First-principles data

formula  space group  system  functional  remark  result
InGa$_{2}$Sb$_{3}$  Cc, No. 9  magnesium on the indium site (Mg$_\text{In}$)  HSE06 hybrid DFT  -  E(0/-) - E$_{VBM}$ 0.01 eV; E$_{CBM}$ - E(0/-) 0.63 eV
Li$_{2}$CeP$_{2}$  P$\bar{3}$m1, No. 164  (10$\bar{1}$1) face, Li-terminated, with P beneath  r2SCAN meta-GGA  -  surface energy γ 0.64 J m-2
α-ZnSO$_{4}$  -  oxygen monovacancy (V$_\text{O}$), 8d site (0.12, 0.07, 0.33)  DD-RSH-CAM  further charges may be stable; By its imaginary polar vibration the perfect crystal would distort at 0 K, and these numbers are for the undistorted form  E(2+/0) - E$_{VBM}$ 3.99 eV; E$_{CBM}$ - E(2+/0) 4.90 eV
YSe$_{2}$  P2$_{1}$/c, No. 14  (001) face, YSe$_{2}$-terminated, with YSe$_{2}$ beneath  r2SCAN meta-GGA  -  surface relaxation Δz of the outer Y atoms (relative to the slab center, outward positive) -0.41 Å
orthorhombic YF$_{3}$  -  diffusion of interstitial zirconium, q=+2, unpaired electrons: 2  HSE06 hybrid DFT  If the spin changes on the way, to 0 unpaired electrons, the barrier in r2SCAN could be as low as 1.15 eV, or lower if opposite spins part; If the spin changes on the way, to 0 unpaired electrons, the barrier in HSE06 could be as low as 1.09 eV, or lower if opposite spins part  migration barrier along [0 1 0] 1.30 eV
zinc-blende Si$_{0.5}$Ge$_{0.5}$  F$\bar{4}$3m, No. 216  carbon-gallium pair (C$_\text{Si}$–Ga$_\text{Si}$), long-range-ordered alloy  HSE06 hybrid DFT  C_Si–Ga_Si(-1) can rearrange into a lower defect; C_Si(0) can rearrange into a lower defect  E$_{bind}$ for E$_{F}$ at the VBM (positive means attraction) 0.04 eV; E$_{bind}$ for E$_{F}$ at midgap (positive means attraction) 0.04 eV; E$_{bind}$ for E$_{F}$ at the CBM (positive means attraction) 0.04 eV; E$_{bind}$ for neutral defects (positive means attraction) 0.04 eV
M-YNbO$_{4}$  -  zirconium on the yttrium site (Zr$_\text{Y}$)  r²SCAN with HSE06 band edges  further charges may be stable  ZPL (h⁺ capture at q = 0) 4.24 eV; reorganisation energy λ for hole capture by a centre of charge 0 0.90 eV; mean phonon energy E$_{ph}$ for capture of a hole by the 0 charge state 78 meV; Huang–Rhys factor S (lower bound, hole capture, q = 0) 11.5; classical barrier for nonradiative hole capture in charge state 0 3.12 eV; peak photon energy emitted if hole capture by the 0 charge state is radiative 3.35 eV
ZrGe2O6  C2/c  Sb on Ge's site  r²SCAN with HSE06 band edges  -  E(+/-) - E$_{VBM}$ 3.38 eV; E$_{CBM}$ - E(+/-) 2.67 eV
AgZrO(AsO4)  C2/c  (100) surface, ending in O over O and AgZrOAs  r2SCAN meta-GGA  -  surface relaxation Δz of the outer O atoms (relative to the slab center, outward positive) 0.05 Å
Ag2GaAlTe4  I-4  Mg on Ga's site, in the growth that favours it most  r²SCAN+rVV10 with HSE06 band edges  -  E$_{form}$ at the VBM (q = 0) 0.85 eV; E$_{form}$ at the VBM (q = -1) 0.90 eV
InGa2As3  Cc  Ga vacancy, site 4a at 0.5 0.25 -0.0  r²SCAN+rVV10 with HSE06 band edges  -  emission FWHM at room temperature for hole capture in charge state 0 0.30 eV
LaMgNi$_{4}$  F$\bar{4}$3m, No. 216  (111) face, terminated by a half-occupied layer of Mg, with Ni beneath  r2SCAN meta-GGA  -  work function Φ 3.62 eV
Mg$_{2}$Ge$_{3}$O$_{8}$  C2/m, No. 12  aluminum on the germanium site (Al$_\text{Ge}$), Wyckoff site 2a, x = 0, y = 0, z = 0  r²SCAN with HSE06 band edges  further charges may be stable  emission FWHM at room temperature for electron capture in charge state 0 0.80 eV
C19H13BrO3S  P-1  -  r²SCAN+rVV10  -  nearest-neighbour C–H distance 1.08 Å; nearest-neighbour C–O distance 1.35 Å; nearest-neighbour C–C distance 1.37 Å; nearest-neighbour O–S distance 1.44 Å; nearest-neighbour C–Br distance 1.89 Å
Cu3Sn(PO4)4  Pm  (010) surface, ending in 2 O over CuSnP2O4, from the bulk band edges  r2SCAN meta-GGA  -  electron affinity χ 7.58 eV
macedonite (PbTiO$_{3}$)  -  antisite lead on the titanium sublattice (Pb$_\text{Ti}$)  r²SCAN with HSE06 band edges  further charges may be stable  zero-phonon line (ZPL) for electron capture at q = -1 1.69 eV; relaxation energy E$_{rel}$ (electron capture, initial charge -1) 0.98 eV; mean phonon energy of the q → q − 1 electron-capture transition with q = -1 65 meV; lower bound on the Huang–Rhys factor S for electron capture in charge state -1 15.1; classical energy barrier to non-radiative electron capture by the defect in charge state -1 0.13 eV; vertical emission energy for radiative electron capture by the -1 state 0.71 eV
low-temperature orthorhombic La$_{2}$NiO$_{4}$  -  (001) face, terminated by a half-occupied layer of O, with O beneath, from the bulk band edges  HSE06 hybrid DFT  -  electron affinity χ 2.16 eV
Hg$_{2}$CdSeS$_{2}$  Cmc2$_{1}$, No. 36  (100) face, HgS-terminated, with CdSe beneath  r²SCAN+rVV10  -  calculated surface gap 0.25 eV
Sr$_{2}$GeF$_{8}$  C2/m, No. 12  (20$\bar{1}$) face, F-terminated, with F and Sr beneath  r2SCAN meta-GGA  -  occupied surface-state level above the bulk VBM 0.77 eV; directionally averaged tensile surface stress 0.4 N/m
Ti5Si3B  P63/mcm  (0001) surface, ending in half a plane of Ti2B over Ti3Si3  r2SCAN meta-GGA  -  surface relaxation Δz of the outer Ti atoms (relative to the slab center, outward positive) -0.06 Å; surface relaxation Δz of the outer B atoms (relative to the slab center, outward positive) -0.56 Å
Ba$_{6}$Ga$_{5}$N  R$\bar{3}$c, No. 167  (10$\bar{1}$1) face, terminated by a half-occupied layer of N, with Ga beneath  r2SCAN meta-GGA  -  surface energy γ 0.58 J m-2
Sr$_{2}$ZnAsP  Cmc2$_{1}$, No. 36  (130) face, Sr-terminated, with Zn beneath, from the bulk band edges  r²SCAN+rVV10  -  ionisation energy 2.95 eV
AgRuF$_{6}$  R$\bar{3}$, No. 148  (01$\bar{1}$2) face, F-terminated, with 2 F beneath, from the bulk band edges  HSE06 hybrid DFT  -  ionisation energy 8.67 eV
SrCa3Hf4O12  Pm  Ce on Ca's site, site 1b at 0.98 0.5 0.91  HSE06 hybrid DFT  -  E(2+/+) - E$_{VBM}$ 2.26 eV; E$_{CBM}$ - E(2+/+) 3.81 eV; E(+/0) - E$_{VBM}$ 6.02 eV; E$_{CBM}$ - E(+/0) 0.05 eV